r²SCAN+rVV10 run on Au3In20TiSe32 (space group Fmm2) (remark: the magnetic order is undecided) finished: magnetization M = 0.00 μB/atom
HSEsol run on Mg8Hg8Cd16Se31S (space group Cm) finished: magnetization M = 0.00 μB/atom